DFT-r2SCAN gives ZrAl₂BaO₆ in P2₁/c a shortest Zr–neighbor distance in the first coordination shell of 2.007 angstrom and a longest Zr–neighbour distance in the first coordination sphere of 2.304 angstrom.